Calculated properties

Q: What does DD-RSH-CAM give for SnIn4O8 (No. 12) (uniaxially strained by -2.4% along [001], zero transverse strain)?
A: The calculated band gap is 4.3 eV.

Task: estimate the DFT (LDA) result for Ga3AlP2Sb2 (Pmm2).
Answer: transverse speed of sound in a polycrystal 2.953 km/s and elastic Debye temperature 340.2 K